Simulation summary

[r2SCAN+SOC + Boltzmann transport] Au2Y (I4/mmm, No. 139) (remark: the same calculation in r2SCAN missed its lab check): electron-phonon resistivity at 373 K along [100] = 17.4 μΩ·cm, ρ_ph along the c axis at 373 K = 13.5 μΩ·cm, average electrical resistivity over crystal directions at 373 K, phonon scattering only = 15.9 μΩ·cm
[PBEsol + Boltzmann transport] rhodium monoboride (P6_3/mmc, No. 194) (remark: the same calculation in r2SCAN missed its lab check): electron-phonon resistivity at 373 K along [100] = 11.5 μΩ·cm, ρ_ph along the c axis at 373 K = 7.31 μΩ·cm, average electrical resistivity over crystal directions at 373 K, phonon scattering only = 9.67 μΩ·cm